DFT results

wurtzite BP (P63mc), +3% uniaxial strain along [0001], other dimensions held | PET-OMat-S (machine-learned potential) | strain energy Es 13.41 meV/atom | uniaxial tensile stress (negative in compression) 11.72 GPa
Ti2Ag (I4/mmm), -1.5% biaxial strain in the (001) plane | PET-OMAD-S (machine-learned potential) | strain energy Es 1.684 meV/atom | mean in-plane stress σ∥ (positive = tensile) -1.271 GPa